| Compound | Symmetry | Functional | Result |
|---|---|---|---|
| KHF2 | R-3m | N12 | shear modulus (Hill average) 6.23 GPa; Young's modulus (Hill average) 17.11 GPa; Poisson's ratio (Hill average) 0.373; longitudinal speed of sound in a polycrystal 4.013 km/s; transverse speed of sound in a polycrystal 1.806 km/s |
| Al5InNP3As2 | Pm | PBEsol | shear modulus (Hill average) 40.70 GPa; Young's modulus (Hill average) 104.9 GPa; Poisson's ratio (Hill average) 0.288; Vickers hardness (empirical estimate) 6.146 GPa; longitudinal speed of sound in a polycrystal 6.258 km/s; transverse speed of sound in a polycrystal 3.412 km/s |
| AlMn4Hf3 | R-3m | PET-OMat-S (machine-learned potential) | shear modulus (Hill average) 68.38 GPa; Young's modulus (Hill average) 176.7 GPa; elastic constant C11 231.6 GPa; elastic constant C12 95.56 GPa; elastic constant C13 97.93 GPa; elastic constant C33 228.8 GPa |
| ZnHg2SeTe2 | P3m1 | PBEsol | shear modulus (Hill average) 15.03 GPa; Young's modulus (Hill average) 40.62 GPa; elastic constant C11 65.80 GPa; elastic constant C12 34.56 GPa; elastic constant C13 32.26 GPa; elastic constant C33 82.45 GPa |